Calculated properties

Q: What does DFT (PBEsol) give for randomly placed interstitial O atoms in Mo3Al (Pm-3n) (3.1 per 100 lattice sites)?
A: The minimum O–O nearest-neighbor distance is 2.35 angstrom, the shortest O–Al distance is 1.72 angstrom, the shortest O–Mo distance is 1.96 angstrom, the minimum Al–Al nearest-neighbor distance is 3.97 angstrom, the shortest Al–Mo distance is 2.53 angstrom and the minimum Mo–Mo nearest-neighbor distance is 2.36 angstrom.

Q: What does DFT (PBEsol) give for amorphous Ru45Si30O25 (melt-quenched) (remark: its elements have begun to separate, so it may depend on the cell's size; a learned potential made the glass)?
A: The shortest O–O nearest-neighbor distance is 2.38 angstrom, the minimum O–Si interatomic distance is 1.58 angstrom, the minimum O–Ru interatomic distance is 1.89 angstrom, the shortest Si–Si nearest-neighbor distance is 2.36 angstrom, the minimum Si–Ru interatomic distance is 2.22 angstrom and the shortest Ru–Ru nearest-neighbor distance is 2.35 angstrom.